Calculated properties

With r²SCAN, we obtain for AgBa8Pd5 in No. 82 a main component Vzz of the EFG tensor at Ag of -4.19 ×10²¹ V/m² and an asymmetry parameter η of the Ag EFG tensor of 0.00.
Calculations on PtRhTe6 in No. 148 with r2SCAN+rVV10 yield a main component Vzz of the EFG tensor at Rh of -2.56 ×10²¹ V/m², an asymmetry parameter η of the Rh EFG tensor of 0.00, a main component Vzz of the EFG tensor at Te of -19.6 ×10²¹ V/m² and an asymmetry parameter η of the Te EFG tensor of 0.37.